First-principles data

1. amorphous In-Ga oxide (In:Ga = 1:2), O atom (neighbours Ga at 1.88 Å (which has 4 O), Ga at 1.92 Å (3 O), Ga at 2.01 Å (5 O); 2.69 Å from the defect) at an O vacancy holding one H (charge -1; as H on metal; the missing O was bonded to 2 In and 1 Ga; nearest metals In at 1.9 Å, In at 1.9 Å, Ga at 1.9 Å, In at 3.3 Å and Ga at 3.5 Å): r2SCAN (remark: not checked against measurements; a learned potential made the glass; metals trap two of the electrons, and in HSE06 such forms are almost never as stable as charge +1; without the cell's charged background, about 0.2 eV higher per unit of positive charge; with the core hole its sign may differ) initial-state O 1s binding energy relative to the average for oxygen in the defect-free film 0.21 eV, defect-induced initial-state shift in the O 1s binding energy of the same atom -0.55 eV
2. aqueous oxidation of the Ge-Ge bond of GeH3-GeH3 (a cluster model of germanium) by ClO⁻, 3 extra explicit waters, c(etchant) = 1 mol/L, oxidation in one step: LC-ωPBE-D3(BJ)/SMD//B3LYP-D4 (remark: this method missed its lab check; only the oxidant's O transfer was searched, and its Cl transfer may be much faster; ωB97M-V's barriers for Ge and SiGe are far above those from measured etch rates) ΔG‡ at 25 °C (maximum rise in G from the reactants or any prior minimum) 161.0 kJ mol⁻¹, log10 of the Eyring rate constant per bond (s⁻¹) at 25 °C and 1 M etchant -15.4
3. fluorinated bixbyite Y2O3(111), with 3.1 F per nm², reaction YI* + F* + SiI4(g) → YI2* + SiFI3(g) at a top Y atom (originally bonded to 3 O and 3 F), 1.94 nm² cell: RPBE//r²SCAN+rVV10 (remark: not checked against measurements; a state may be metastable) reaction energy of the ligand uptake step 0.09 eV
4. rutile SnO2 (#136), lithium interstitial, defect charge +1, concentration 1e20 cm⁻³, carrier-phonon scattering not included: PBEsol (partly with r²SCAN force constants) + T-matrix and Boltzmann transport (remark: the same calculation in r2SCAN missed its lab check on dopants that give free carriers; the defect's scattering is probably a little low) lattice thermal conductivity perpendicular to the c axis at 300 K 28.0 W/mK, c-axis lattice thermal conductivity κ_L at 300 K 42.6 W/mK
5. out-diffusion of B at Si-terminated MnP-structured RhSi(011), axis convention b < a < c, θ(B) = 1.3 nm⁻², hop from the preferred site 0–2.15 Å deep to the preferred adsorption site: BEEF-vdW on rescaled rev-vdW-DF2 geometries (remark: not checked against measurements; metastable, as a structure with a displaced host atom lies lower) effective barrier for the overall process, ZPE not included 0.68 eV
6. amorphous 1:4:1 indium-gallium-zinc oxide, Ga atom (bonded to 4 O; 3.76 Å from the defect) at an O vacancy (charge 0; the missing O was bonded to 2 Ga and 1 Zn; nearest metals Ga at 1.5 Å, Ga at 1.6 Å, Zn at 2.7 Å, Ga at 3.0 Å and Ga at 3.5 Å): r2SCAN (remark: such values missed their lab check; a learned potential made the glass) ⁷¹Ga quadrupole coupling C_Q (eQV_zz/h) 20.3 MHz, quadrupole asymmetry parameter η 0.84
7. detachment of the CH2CH2CHCHCH2CHCHCH ring from Pt(cyclo[CH2CH2CHCHCH2CHCHCH])(CH3)2* on Pt(111), with the ring and Pt(CH3)2 both remaining adsorbed: rev-vdW-DF2 r(Pt···C) of the scissile bond in the transition structure 2.56 angstrom, absolute value of the transition-state imaginary frequency, frozen slab 78 cm⁻¹, q_ads(TS), net Bader charge 0.41 e, ZPE(TS) − ZPE(reactant state) -0.05 eV
8. a-In-Zn-O (cation ratio In:Zn = 1:5), O atom (neighbours Zn at 1.90 Å (which has 4 O), Zn at 2.02 Å (3 O), In at 2.10 Å (6 O), In at 2.37 Å (4 O); 3.08 Å from the defect) at an O vacancy holding one H (charge -1; as H on metal; the missing O was bonded to 4 Zn; nearest metals Zn at 1.9 Å, Zn at 1.9 Å, Zn at 2.0 Å, Zn at 2.5 Å and In at 3.0 Å): LAK on r²SCAN geometries (remark: such values missed their lab check; a learned potential made the glass; it may ionize in a larger cell; metals trap two of the electrons, and in HSE06 such forms are almost never as stable as charge +1) C_Q (e²qQ/h) of ¹⁷O 2.67 MHz, quadrupole asymmetry parameter η 0.66
9. the reaction CH3CHC* → CH2CHC* + H* on Al-terminated D023-ZrAl3(110): rev-vdW-DF2 (remark: not checked against measurements) surface reaction energy ΔE, each adsorbate in its own cell 0.11 eV
10. HfO2/SiO2 on (001) Si0.5Ge0.5 coherently strained to silicon, interstitial H (charge +1; 8.1 Å into the Si0.5Ge0.5 from the Si0.5Ge0.5/SiO2 interface at the channel's lower face; nearest its centre are H at 0.0 Å, Si at 1.6 Å and Ge at 1.7 Å) in a stack: PBEsol on HSE06 geometries (remark: atoms' shifts narrowly missed their lab check; one small model of the interface; the alloy is an ordered stand-in; includes a wider rearrangement of the stack; atoms move off their sites) initial-state contribution to the defect-induced Si 2p binding-energy shift of an atom 1.6 Å from the defect's center 0.65 eV, initial-state contribution to the defect-induced Ge 2p binding-energy shift of an atom 1.7 Å from the defect's center 0.88 eV, defect-induced Si 2p BE shift without final-state effects (mean of 2 atoms 3.0 Å from the defect center) 0.24 eV, initial-state contribution to the defect-induced Ge 2p binding-energy shift of an atom 3.1 Å from the defect's center 0.32 eV, defect-induced ΔE_B(Si 2p) (initial state, one atom 3.1 Å from the defect center, lower of 2 distinct values there) 0.12 eV, change in Si 2p binding energy on introducing the defect (initial-state model, single atom, higher in value of 2 kinds of site 3.1 Å from the defect centre) 0.24 eV
11. SiGe (F-43m) with Cd on 6.25% of the Si sites (1.5×10²¹ cm⁻³), ordered alloy, periodic array of neutral dopants, at the undoped r2SCAN lattice, no spin-orbit coupling: r2SCAN (remark: not checked against measurements) dopant-induced VB edge shift (host-core reference) 0.506 eV, spectral weight retained by the valence band edge 71 %, percentage contribution of cadmium to the valence band maximum (VBM) 9.9 %, CBM shift upon doping, with host-core alignment 0.160 eV, Bloch character retained by the conduction band edge 94 %, projection of the CBM state onto Cd 2.3 %
12. zinc-blende AlAs (#216), aluminum-site tantalum, net charge +2 e: r2SCAN onsite force constant Φ_ii of the tantalum atom along any direction 17.6 eV/Å²
13. 4H-SiC (P63mc), P on C's site next to interstitial C, on the hexagonal site of C, net spin 0 μB at charge +1 and 1 μB at charge 0: r2SCAN (remark: may be a broken-symmetry spin state; it has rearranged away from the named sites; the carrier moves to other atoms on the way, and a lower barrier may exist; such barriers missed their lab check, and real ones can be far lower) classical barrier to hole trapping by the defect in charge state 0, from configuration-coordinate curves 0.44 eV
14. α-AlF3(01-12) + 1 AlF3, ligand transfer F* + BCl3 → Cl* + BFCl2, which hands Cl to the added Al atom (originally bonded to 5 F; already with 1 Cl in place of as many F), periodic surface cell, 1.92 nm² in area: r²SCAN+rVV10 d(Cl–Al) of the new bond in the product 2.38 angstrom
15. hydroxylated monoclinic (-111) HfO2 with surface densities of 2.3 × 10¹⁴ cm⁻² terminal OH, 2.3 × 10¹⁴ cm⁻² bridging OH and 2.3 × 10¹⁴ cm⁻² H2O, N atom (in C6H19HfN3; bonded to H, 2 C and Hf; donating an H bond to O) of reacted Hf(NMe2)4 (split into C6H19HfN3 (with H from the slab, on Hf and O) and C2H7N (with H from the slab, with no bond to the surface)), surface coverage 0.76 nm⁻²: r²SCAN+rVV10 (remark: other products may be lower) bond length d(N-H) 1.03 angstrom, bond length d(N-C) 1.47 angstrom, bond length d(N-Hf) 2.45 angstrom, H···O hydrogen-bond length (as donor) 1.91 angstrom, height relative to the topmost heavy atom of the surface before adsorption 1.7 angstrom
16. amorphous 4:1:1 indium-gallium-zinc oxide, In atom (bonded to 4 O and 1 H; to 6 O without the defect; 2.02 Å from the defect) at an O vacancy holding one H (charge -1; as H on metal; the missing O was bonded to 4 In; nearest metals In at 1.8 Å, In at 2.1 Å, In at 2.5 Å, In at 2.5 Å and Ga at 3.4 Å): HSE06 on r²SCAN geometries (remark: such values missed their lab check, which had only other elements; a learned potential made the glass; it may ionize in a larger cell; metals trap two of the electrons, and in HSE06 such forms are almost never as stable as charge +1; the sign means little, as η is near 1) QCC C_Q for In-115 -136 MHz
17. Ta-substituted β-Ga2O3 (C2/m, Ta on Ga sites, Ta/(Ta+Ga) = 4.17 at.%, 1.6×10²¹ cm⁻³), dopants: neutral and periodic, site neighbors: 6 O, lattice: undoped r2SCAN, site symmetry: m, SOC: off: HSE06 on r²SCAN geometries (remark: not checked against measurements) calculated bandgap of the undoped material 4.149 eV
18. the aqueous cleavage of the Ta-O bond of TaO(OH)2-OTaO(OH)2 (a cluster model of Ta2O5) by NH3, 3 further explicit waters, etchant at 1 mol/L, a path on which the metal first binds the new group: LC-ωPBE-D3(BJ)/SMD//B3LYP-D4 (remark: this method missed its lab check; the change with temperature is unreliable; the metal has fewer neighbors than in many solids, so may react far more easily than its film; the metal may hold too few waters; ωB97M-V's barriers on metals are below measured ones; forms with a further bridge, which can be much lower, were left out) log10 of the Eyring rate constant per bond (s⁻¹) at 80 °C and 1 M etchant 2.5
19. uncoated RuO2(110) substrate, ordered monolayer of the alcohol C12H26O (R-OH → RO* + H*, R = dodecyl, H* on a surface anion), packing density 3.4 molecules/nm², 2 per supercell: rev-vdW-DF2 (remark: this kind of calculation missed its lab check; r2SCAN+rVV10's magnetism here may be an artefact; such changes were mostly too negative; without spin, though the layer may be magnetic) work function shift relative to the uncoated surface -0.68 eV
20. antiferrodistortive TiSrO3, titanium-site palladium, net magnetization 1 μB (q = -1), 2 μB (q = -2): HISS (remark: depends on the cell's size; may include a distortion of the host itself) offset ΔQ of the potential energy curve minima for charge states -1 and -2 2.58 amu^½ Å, ΔR_max between charge states -1 and -2 0.18 angstrom
21. an O vacancy near the interface of HfSiO4 on Si(001), 5.6 Å into the amorphous HfSiO4 from interface 1, the upper (001) face of Si against HfSiO4, at a site bonded to 1 Hf + 1 Si: HISS (remark: one site in one model; a metastable level in HSE06; not converged with the cell's size; a lower structure may be missing; the same calculation in HSE06 missed its lab check) trap energy E_T − E_V for the +2/+1 transition, referenced to the Si valence band 0.12 eV
22. Mo(C6H6)2* → Mo(C6H6)* + C6H6* on the Mo/N-terminated β-Mo2N(001) surface: optB88-vdW//rev-vdW-DF2 (remark: this method puts whole depositions too far uphill; an adsorbed state has a lower form, perhaps behind a barrier) surface reaction energy ΔE, each adsorbate in its own cell -2.78 eV
23. shorted capacitor of polar (Pca21) ZrO2 (001) on Ti-ended TiN(111) and under Mo(110), 8 cation planes thick, rock-salt TiN and bcc Mo strained to fit the film, abrupt single-domain model, polarization counted from cubic fluorite, polarized toward the top interface, planes counted from the interface that the polarization points away from: r²SCAN+rVV10 (remark: not checked against measurements) Bader charge averaged over the cations in cation plane 7 2.67 e, Bader charge averaged over the cations in cation plane 8 2.25 e
24. the aqueous oxidation of the Si-Ge bond of SiH3-GeH3 (a cluster model of SiGe) by ClO⁻, 3 further explicit waters, etchant at 1 mol/L, one-step oxidation: ωB97M-V/SMD//B3LYP-D4 (remark: this method missed its lab check; only the oxidant's O transfer was searched, and its Cl transfer may be much faster; ωB97M-V's barriers for Ge and SiGe are far above those from measured etch rates) ΔG‡ at 25 °C (maximum rise in G from the reactants or any prior minimum) 62.1 kJ mol⁻¹, log10 of the Eyring rate constant per bond (s⁻¹) at 25 °C and 1 M etchant 1.9, log10 of the bimolecular Eyring rate constant per bond (L mol⁻¹ s⁻¹, 25 °C, dilute limit) 1.9
25. V_Si near the Si3N4/Si(111) interface, Si side of interface 1, depth 4.6 Å, site with 4 Si neighbors, E_F = E_VBM of Si, Si reference: HSE06 (remark: one site in one model; a nearby site is lower; a lower state of another sort isn't counted; not converged with the cell's size; not checked against measurements) defect formation energy in charge state -2 5.88 eV
26. amorphous InGaZnO4 with 6.9 OH/nm², band of the scissor of SiH2 bonded to two O (one mode per cell) at the reacting site after the step O-H* + O-SiH3* → (O)2SiH2* + H2 (earlier: SiH3(NiPr2) binds at O-H and loses NiPr2 as HNiPr2), computational cell 1.2 nm² in area: PBEsol (remark: not checked against measurements; one small patch, and a learned potential made the glass; the product may have lower forms; rough, from few k-points) IR intensity per cell summed over both in-plane directions 200 km/mol
27. HBr adsorbed on the amorphous Ta2O5 surface carrying 4.7 OH per square nanometre, coverage 0.79 × 10¹⁴ cm⁻², molecular state: r²SCAN+rVV10 (remark: not checked against measurements; one small patch, and a learned potential made the glass; the surface is metastable, as it has a lower form; at best metastable, as a reacted form is lower in r2SCAN+rVV10) electronic adsorption energy ΔE_ads, exothermic negative -0.48 eV
28. reaction Ru(acac)2* + H* → Ru(acac)* + Hacac* on Al/Ru-terminated RuAl(110), Hacac: acetylacetone (enol), acac: acetylacetonate: harmonic transition-state theory on rev-vdW-DF2 (remark: this method missed its lab check on barriers; the saddle is only one stage's, and another may be higher; DFT didn't follow the whole path) log10 k_fwd (s⁻¹ per site, unit coverages) at 200 °C -11.1, log10 k_fwd (s⁻¹ per site, unit coverages) at 300 °C -6.8, log10 k_fwd (s⁻¹ per site, unit coverages) at 400 °C -3.8, log10 of the reverse rate constant in s⁻¹ at 300 °C, per site at unit coverages -2.1
29. reaction Ru(C6H6)(chd)* → Ru(chd)* + C6H6* on Ru(0001) precovered with 7.5 CO per nm², 1.59 nm² cell, chd: 1,3-cyclohexadiene: harmonic transition-state theory on r²SCAN+rVV10//rev-vdW-DF2 (remark: the same calculation in rev-vdW-DF2 missed its lab check on clean surfaces' barriers; the path may rise further; any barrier to entering the layer is left out; only an estimate, as no saddle converged; may be too fast, as any rise to the separated fragments isn't counted) log10(s_r) at 300 °C, with s_r the reactive sticking coefficient without blocking by the layer 0.0
30. beta-Ga2O3, pair made of gallium-site beryllium and gallium-site beryllium, charge -1, spin 1/2, on the Ga site with 4 O at a mean 1.84 Å and the Ga site with 4 O at a mean 1.84 Å, about Cs symmetry, nucleus: Be with 4 O at 1.64 to 1.81 Å, part of the defect, 1.81 Å from the atom with the most spin, mean of 2 alike: HSE06 principal hyperfine value of Be-9, smallest in magnitude 0.70 MHz, middle in absolute value of the three ⁹Be principal hyperfine couplings 4.16 MHz, largest-magnitude principal ⁹Be hyperfine value 4.57 MHz
31. aqueous-phase [Ti(H2PO4)2(OH)3(H2O)]−, octahedral, singlet, ligand bound by 2 phosphoryl O, protonated at phosphoryl O ×4; ligand, in any protonation state: phosphate: ωB97M-V/SMD//B3LYP-D4 with no outer waters HOMO energy level (E_HOMO) -10.544 eV, lowest unoccupied molecular orbital (LUMO) energy (state may be diffuse) 0.351 eV, continuum solvation energy -295.3 kJ mol⁻¹, μ about the COM 7.16 D
32. amorphous SiO2 with an amorphous ZrO2 overlayer, O atom (bonded to 3 Zr at 2.03 to 2.22 Å; 1.6 Å from the defect's centre; 1.9 Å into the amorphous ZrO2 from the interface) at an O vacancy (charge +2; 2.8 Å into the amorphous ZrO2 from the interface) in a stack: PBEsol ΔSCF on HSE06 geometries (remark: atoms' shifts narrowly missed their lab check; one small model of the interface; includes a wider rearrangement of the stack; atoms move off their sites) O 1s core-level shift with respect to the mean binding energy in the interior of a-ZrO2 without the defect 0.44 eV, initial-state O 1s CLS vs. the mean line of the defect-free a-ZrO2 interior 0.43 eV, final-state contribution to the O 1s core-level shift relative to the mean line inside defect-free amorphous ZrO2 0.01 eV